DFT results

1. F-43m AlAs(110) on Pm-3m K3OI(100): r2SCAN+rVV10 with HSE06 band edges valence band discontinuity ΔEv (positive if higher in the film) -0.48 eV, conduction band discontinuity ΔEc (positive if higher in the film) -0.85 eV